According to r2SCAN, the intermetallic NiRu(110) surface (#123) (7.2-Å-thick slab) has a work function φ of 4.96 eV.

According to PBE, Pd replacing Pt (Pd$_{\mathrm{Pt}}$) in intermetallic CoPtNi (#129) (25% Pd doping) has an electronic density of states near the Fermi level (within about 0.4 eV) of 1.225 states/eV per atom, a spin polarization ratio near the Fermi energy of -54.08 %, a total magnetic moment per cell of 10.76 Bohr magnetons and a highest spin magnetic moment among all atomic sites of 1.825 Bohr magnetons.

At the PBE level, Mn replacing Ru (Mn$_{\mathrm{Ru}}$) in AsRuSb (#31) ((010) biaxial strain ε$_∥$ = -1% (ordered-cell indexing), 12.5% Mn) (remark: doubtful: the moment doesn't fit the electron count, so bands are partly filled on this k-mesh) shows a calculated highest occupied to lowest unoccupied eigenvalue gap of 0.000 eV.

At the HSE06@PBE level, a neutral Te vacancy defect (Vac$_{\mathrm{Te}}$) in ordered GaTe$_{0.25}$Se$_{0.75}$ (#156) (32-atom supercell) shows a calculated maximum bandgap in the neighbourhood of the Fermi energy of 0.561 eV and a calculated highest occupied to lowest unoccupied eigenvalue gap of 0.561 eV.

At the HSE06@PBE level, the orthorhombic-I hafnium dioxide(001) surface (#61) (5.0-Å-thick slab) shows an ionization potential (IP) of 8.51 eV.

At the r2SCAN level, Ba2BiPbO6 (C2/m) shows a mean atomic volume of 16.2 Å³/atom.

According to HSEsol, the (110) surface of Li3Sb (Fm-3m) (18.5 Å film) has an ionization potential (IP) of 4.33 eV. Experiment gives Li3Sb (α, Na3As type, P63/mmc) an ionisation energy of 3.9 eV (photoemissive threshold).

At the PBE level, In3AlO6 (R3) shows a conduction-band effective mass of 0.18 mₑ.